Calculated properties

formula, theory, remark, thermochemical threshold energy at 0 K [eV]
gas-phase dissociative ionization e⁻ + TiCp(OMe) → TiCp⁺ + OCH3 + 2 e⁻, CCSD(T)//ωB97X-D3(BJ), not checked against measurements, 10.77